We ran DFT (PBEsol) on orthorhombic Al4InP4Sb [Imm2] and found that its ΔEf is -0.38 eV/atom.

When GaAlBP3 [Cm] (on the lattice of GaAlBAs3) is calculated with DFT (PBEsol), the orientationally averaged effective hole mass (harmonic average) is 0.240 m₀, the Voigt–Reuss–Hill shear modulus is 56.37 GPa, the VRH-averaged elastic modulus E is 127.3 GPa, the Poisson's ratio νH in the Hill approximation is 0.129 and the longitudinal sound velocity vl (polycrystalline) is 6.795 km s⁻¹.

When tetragonal TlNi5P [P4/mmm] is calculated with DFT (PBEsol), the C33 is 286.8 GPa, the C44 is 70.98 GPa, the Poisson's ratio νH in the Hill approximation is 0.325, the longitudinal sound velocity vl (polycrystalline) is 5.323 km s⁻¹, the transverse elastic wave velocity in the polycrystal is 2.712 km s⁻¹ and the θD from elastic constants is 392.1 K.

When kesterite copper zinc silicon sulfide [I-4] is calculated with DFT (PBEsol), the ΔEf is -0.60 eV/atom.

When PdPt4Ni3 [I4/mmm] is calculated with DFT (PBEsol), the a is 3.809 Å, the unit-cell edge length c is 14.73 Å, the mass density is 16.52 g/cm^3, the nearest-neighbor distance averaged over all atoms is 2.616 Å, the minimum first-shell coordination distance d_min of Pd is 2.694 Å and the maximum first-shell Pd–neighbour separation r_max is 2.708 Å.

When monoclinic CdLi2GeS3Se [Cm] is calculated with BLYP, the electron band mass is 0.24 m₀.

We ran MACE-MPA-0 (machine-learned potential) on rhombohedral ZnSiO3 (zinc metasilicate) [R-3c] (remark: without LO-TO splitting) and found that its highest Γ-point phonon frequency is 797 cm^-1.

When monoclinic HfScLu3N4 [Cm] is calculated with DFT (PBEsol), the V/N is 13.8 A^3/atom.

We ran DFT (PBEsol) on hexagonal CuNiLaNaAs2 [P-6m2] ((0001) biaxial strain, ε = +1.6%) and found that its near-Fermi-level density of states (DOS, window half-width ≈ 0.4 eV) is 0.563 states/eV per atom, its strain energy is 6.271 meV/atom and its half-trace of the in-plane stress tensor (compression negative) is 3.010 GPa.

We ran r2SCAN meta-GGA on V7Ni [Im-3m] and found that its V/N is 12.8 A^3/atom.

We ran SevenNet-l3i5+D3(BJ) (machine-learned potential) on rhombohedral Ta2LiNaO6 [R3] (R3 ordering, 46% unlike pairs) and found that its energy relative to the R3 ordering with 100% unlike pairs is 21.70 meV/atom.

When rhombohedral Pb2TiLiO6 [R3] (+3% strain along the [1-100] axis, no transverse cell relaxation) is calculated with BLYP, the near-Fermi-level density of states (DOS, window half-width ≈ 0.2 eV) is 0.294 states/eV per atom.

When rhombohedral ZnHgSSe [R3m] ((0001) biaxial strain, ε = -1.5%) is calculated with PET-MAD-S 1.6+D3(BJ) (machine-learned potential) (remark: without LO-TO splitting), the highest Γ-point phonon frequency is 280 cm^-1.

We ran r2SCAN+D3(BJ) on monoclinic Nb2PtSe6 [C2/m] ((010) biaxial strain, ε = -1.6%) and found that its V/N is 21.4 A^3/atom.

When orthorhombic PbS (lead(II) sulfide) [Cmcm] (at 2 gigapascals) is calculated with rev-vdW-DF2, the orientationally averaged effective hole mass (harmonic average) is 0.189 m₀ and the median optical transition energy is 2.974 eV. When PbS (Fm-3m) at ambient pressure is measured, the hole mass is 0.1 m_e (approximate).

We ran MACE-MPA-0 (machine-learned potential) on trigonal Mo2WCrC2N2 [P-3m1] and found that its C44 is 161.7 GPa, its Poisson's ratio νH in the Hill approximation is 0.308, its longitudinal sound velocity vl (polycrystalline) is 8.017 km s⁻¹, its transverse elastic wave velocity in the polycrystal is 4.222 km s⁻¹ and its θD from elastic constants is 658.5 K.

We ran r2SCAN meta-GGA on monoclinic GeSi3O8 [P2/m] and found that its ⟨d⟩ from the Ge site to its 6 NNs is 1.865 Å.

When Sn2Ge2Si3 [R3m] is calculated with SevenNet-l3i5 (machine-learned potential), the ΔEf is 0.10 eV/atom.

We ran r2SCAN meta-GGA on Cu2HgSiS4 [I-42m] (at 4 GPa) and found that its orientationally averaged effective hole mass (harmonic average) is 0.473 m₀.

We ran DFT (PBEsol) on Mn2NiMg3 [P4/mmm] (on the lattice of Mn2NiAl3) and found that its nearest-neighbor distance averaged over all atoms is 2.515 Å and its ⟨d⟩ from the Mg site to its 12 NNs is 2.612 Å.

We ran PBEsol+SOC on orthorhombic Au2SrB2 [Fddd] and found that its near-Fermi-level density of states (DOS, window half-width ≈ 0.2 eV) is 0.380 states/eV per atom.

When GeSe2 [P41212] is calculated with DFT-LDA, the onset energy of strong light absorption (abs. coeff. 10/μm) is 1.576 eV, the 589 nm reflectivity is 42.04 %, the n(589 nm) is 3.741, the imaginary part of the refractive index at 589 nm is 1.828, the n(193 nm) is 1.773 and the imaginary part of the refractive index at 193 nm is 2.104. Experiment gives GeSe2 (phase not stated) a refractive index of 3.32 (at 589 nm, greatest principal value).

We ran HSE06 hybrid DFT on GaB4NP4 [R3m] and found that its calculated E_gap is 0.00 eV.

We ran r2SCAN+rVV10 on A15 AlMo3 [Pm-3n] and found that its near-Fermi-level density of states (DOS, window half-width ≈ 0.2 eV) is 0.446 states/eV per atom.

When orthorhombic In2Ga3As2Bi3 [Imm2] ((001) biaxial strain, ε = +1.5%) is calculated with r2SCAN+rVV10, the near-Fermi-level density of states (DOS, window half-width ≈ 0.2 eV) is 0.069 states/eV per atom.

We ran MVS on tetragonal OsCoBa2O6 [P4/mmm] (P4/mmm ordering, 33% unlike pairs) and found that its near-Fermi-level density of states (DOS, window half-width ≈ 0.4 eV) is 0.522 states/eV per atom, its degree of spin polarisation around EF is -35.83 % and its maximum spin magnetic moment on a single atom is 2.825 Bohr magnetons.

We ran DFT (PBEsol) on trigonal Al2Mn2Si [P-3m1] and found that its near-Fermi-level density of states (DOS, window half-width ≈ 0.2 eV) is 0.628 states/eV per atom, its degree of spin polarisation around EF is 11.25 %, its Voigt–Reuss–Hill shear modulus is 65.56 GPa, its VRH-averaged elastic modulus E is 170.0 GPa, its C11 is 242.4 GPa and its C12 is 149.0 GPa.

When C13H6Cl2N3O2 [P21/c] (-1.5% biaxial strain in the (001) plane) is calculated with HSE06+D3, the maximum first-shell N–neighbour separation r_max is 1.157 Å.

We ran DFT (PBEsol) on tetragonal AlCr4 [I4/m] and found that its V/N is 11.7 A^3/atom.

When LiBC4N4 [P-43m] is calculated with AM05 (remark: doubtful), the orientationally averaged effective hole mass (harmonic average) is 3.368 m₀.

When cubic Ag3Nb [Fm-3m] is calculated with r2SCAN meta-GGA, the ΔEf is 0.39 eV/atom.

We ran HSE06 hybrid DFT on ZrCu6Al [P4/mmm] (on the lattice of ZrPt6Al) and found that its bulk modulus B0 is 68 GPa.